Calculated properties

We ran SCAN on MnP-type iridium monosilicide ((001) biaxial strain, ε = +1%) and found that its DOS near EF (about ±0.2 eV) is 0.433 states/eV per atom.
We ran r2SCAN on Al6MnSn2 (space group P-62m, #189) and found that its DOS near EF (about ±0.2 eV) is 0.307 states/eV per atom, its DOS spin polarization near EF is -17.50 %, its max. atomic spin moment ms is 1.167 μB and its local orbital moment on the most magnetic species is 0.017 μB.
When Fe4Co2PtNi3 (space group Amm2) is calculated with BEEF-vdW, the DOS near EF (about ±0.2 eV) is 0.796 states/eV per atom, the DOS spin polarization near EF is -57.35 % and the max. atomic spin moment ms is 2.802 μB.
We ran PBEsol on Au6CdBi (space group Pmm2) and found that its DOS near EF (about ±0.2 eV) is 0.237 states/eV per atom, its shear modulus (VRH average) is 19.17 GPa, its VRH-averaged elastic modulus E is 54.73 GPa, its Poisson's ratio from the Hill-averaged bulk and shear moduli is 0.427, its longitudinal sound velocity vl (polycrystalline) is 3.009 km s⁻¹ and its isotropic aggregate VS is 1.072 km s⁻¹.